{"compound": "tetragonal Ti2GeO6", "space_group": "P42/mnm, tetragonal", "method": "r2SCAN meta-GGA", "mass density [g/cm³]": 4.85}
{"compound": "monoclinic La2BiO5", "space_group": "P21/c, monoclinic", "method": "r2SCAN meta-GGA", "mass density [g/cm³]": 7.31}
{"compound": "monoclinic AgCu2SnF8", "space_group": "C2/m, monoclinic", "method": "r2SCAN meta-GGA", "mass density [g/cm³]": 4.97}
{"compound": "NiPt5P", "space_group": "P4/mmm", "method": "r2SCAN meta-GGA", "mass density [g/cm³]": 17.1}
{"compound": "trigonal Mg3Ag2Zn2Ga4", "space_group": "P-3m1, trigonal", "method": "r2SCAN meta-GGA", "mass density [g/cm³]": 5.75}
{"compound": "β-pyrochlore KOs2O6", "method": "r2SCAN meta-GGA", "mass density [g/cm³]": 6.67}
{"compound": "tetragonal La2Pt2Au", "space_group": "P4/mbm, tetragonal", "method": "r2SCAN meta-GGA", "mass density [g/cm³]": 12}
{"compound": "monoclinic Ba(O2)2", "space_group": "C2/c, monoclinic", "method": "r2SCAN meta-GGA", "mass density [g/cm³]": 4.63}
{"compound": "tetragonal Sr2YCu2CrO8", "space_group": "P4/mmm, tetragonal", "method": "r2SCAN+U", "mass density [g/cm³]": 5.83}
{"compound": "orthorhombic GdCo2In", "space_group": "Pmma, orthorhombic", "method": "r2SCAN meta-GGA", "mass density [g/cm³]": 8.79}
{"compound": "tetragonal CaCu8P4", "space_group": "I4/m, tetragonal", "method": "r2SCAN meta-GGA", "remark": "elastically unstable", "mass density [g/cm³]": 5.90}
{"compound": "tetragonal Ba9Mg4N", "space_group": "I4/m, tetragonal", "method": "r2SCAN meta-GGA", "mass density [g/cm³]": 3.51}
{"compound": "tetragonal La2AgIn7", "space_group": "P4mm, tetragonal", "method": "r2SCAN meta-GGA", "mass density [g/cm³]": 7.39}
{"compound": "rhombohedral Ca3SiO5", "method": "r2SCAN meta-GGA", "mass density [g/cm³]": 3.05, "observed": "density 3.139 g/cm³ (hatrurite, 298 K)"}
{"compound": "RbFeCl4", "space_group": "Pnma", "method": "r2SCAN+U+rVV10", "mass density [g/cm³]": 2.64}
{"compound": "Fe2Pd3Pt", "space_group": "Cmcm", "method": "r2SCAN meta-GGA", "remark": "elastically unstable", "mass density [g/cm³]": 12.1}
{"compound": "orthorhombic SrCuGe2", "space_group": "Cmcm, orthorhombic", "method": "r2SCAN meta-GGA", "mass density [g/cm³]": 5.96, "bulk modulus B [GPa]": 65.6}
{"compound": "orthorhombic RbBeF3", "space_group": "P212121, orthorhombic", "method": "r2SCAN meta-GGA", "mass density [g/cm³]": 3.11}
{"compound": "hexagonal Y3Sc3RuTe2", "space_group": "P-62m, hexagonal", "method": "r2SCAN meta-GGA", "mass density [g/cm³]": 5.68}
{"compound": "orthorhombic Ag2TeS3", "space_group": "Cmc21, orthorhombic", "method": "r2SCAN+rVV10", "remark": "elastically unstable", "mass density [g/cm³]": 4.84}
{"compound": "C2H8Cl3CuN", "space_group": "C2/c", "method": "r2SCAN+rVV10", "mass density [g/cm³]": 2.07}
{"compound": "Ag6In", "space_group": "R-3", "method": "r2SCAN meta-GGA", "remark": "elastically unstable", "mass density [g/cm³]": 10}
{"compound": "orthorhombic KMgPO4·H2O", "space_group": "Pmn21, orthorhombic", "method": "r2SCAN meta-GGA", "mass density [g/cm³]": 2.69}
{"compound": "cubic Sc2(CO3)3", "space_group": "I213, cubic", "method": "r2SCAN meta-GGA", "mass density [g/cm³]": 2.63}
{"compound": "polarite (Pd2PbBi)", "method": "r2SCAN meta-GGA", "mass density [g/cm³]": 12.3}
{"compound": "monoclinic Yb(H2PO2)3", "space_group": "C2/m, monoclinic", "method": "r2SCAN+rVV10", "mass density [g/cm³]": 3.15}
{"compound": "monoclinic Zn2Se3O8", "space_group": "C2/c, monoclinic", "method": "r2SCAN meta-GGA", "remark": "elastically unstable", "mass density [g/cm³]": 4.34}
{"compound": "tetragonal Cs2PdI6", "space_group": "I4/mmm, tetragonal", "method": "r2SCAN+rVV10", "mass density [g/cm³]": 5.20}
{"compound": "orthorhombic BaYCo4O7", "space_group": "Cmc21, orthorhombic", "method": "r2SCAN+U", "mass density [g/cm³]": 5.34}
{"compound": "monoclinic MgCrF5", "space_group": "C2/c, monoclinic", "method": "r2SCAN+U", "remark": "elastically unstable", "mass density [g/cm³]": 3.41}
{"compound": "orthorhombic La2Ir2Au", "space_group": "Immm, orthorhombic", "method": "r2SCAN meta-GGA", "remark": "elastically unstable", "mass density [g/cm³]": 12.6}
{"compound": "monoclinic C11H10O3N2S", "space_group": "Cm, monoclinic", "method": "r2SCAN+rVV10", "mass density [g/cm³]": 1.62}